First-principles data

Compound, Symmetry, System, Functional, Remark, Surface energy [J/m²]
CaCoSi, P4/nmm, "(100) surface, 13.5 Å film", DFT (PBEsol), -, 1.4
Cu4Ni2Y, I4/mmm, "(101) slab, film thickness 3.8 Å", DFT-LDA, doubtful: it includes the strain energy of another functional's geometry, 2.1
Ti5S4, I4/m, "(110) slab, film thickness 6.6 Å", r2SCAN meta-GGA, -, 0.7
Ni3Ge2, R-3m, "(0001) slab, film thickness 18.3 Å", WC, doubtful: it includes the strain energy of another functional's geometry, 1.5
DyNiIn2, Cmcm, "(001) surface, 3.7 Å film", r2SCAN+SOC, doubtful: it includes the strain energy of another functional's geometry, 1.3
Hf2ScCaN4, Imma, "(110) slab, film thickness 6.9 Å", DFT (PBEsol), -, 1.4
AgGaOS, P21/c, "(001) surface, 11.6 Å film", r2SCAN meta-GGA, doubtful: it includes the strain energy of another functional's geometry, 0.5
Zr3Ti3Ge2Si, P-62m, "(10-10) surface, 6.1 Å film", HISS, doubtful: it includes the strain energy of another functional's geometry, 2.4
Ru2AgCu3, Amm2, "(010) surface, 5.0 Å film", HSE06 hybrid DFT, doubtful: it includes the strain energy of another functional's geometry, 1.4
CuLaMg, P-62m, "(10-10) slab, film thickness 19.8 Å", DFT (PBEsol), -, 1.1
InRh2Np2, P4/mbm, "(100) slab, film thickness 3.7 Å", r2SCAN meta-GGA, doubtful: it includes the strain energy of another functional's geometry, 1.2
BiInSe2, R3m, "(11-20) slab, film thickness 6.3 Å", HSEsol, doubtful: it includes the strain energy of another functional's geometry, 0.4
ZnAg2La3, P4/mmm, "(110) slab, film thickness 10.6 Å", DFT (PBEsol), -, 0.9
Pt2YCa, Fm-3m, "(110) slab, film thickness 9.7 Å", r2SCAN meta-GGA, -, 1.0
PdIrHf2, C2/m, "(001) slab, film thickness 13.3 Å", r2SCAN meta-GGA, -, 2.0
ZrTa2WC4, I-4m2, "(100) surface, 11.2 Å film", PET-MAD-S 1.6 (machine-learned potential), -, 1.3